Task: estimate the r2SCAN result for amorphous InHfO_x with In/Hf = 5/1 (atomic ratio) (remark: a learned potential made the glass; not checked against measurements).
Answer: share of Hf atoms with coordination number 5 2 %, share of Hf atoms with coordination number 6 63 %, share of Hf atoms with coordination number 7 33 % and share of Hf atoms with coordination number 8 2 %